Calculated properties

The (10-10) face of Mg5Cu [No. 189] (thickness t = 18.4 Å) was studied in EAM (force field), where its surface formation energy equals 0.49 J/m^2.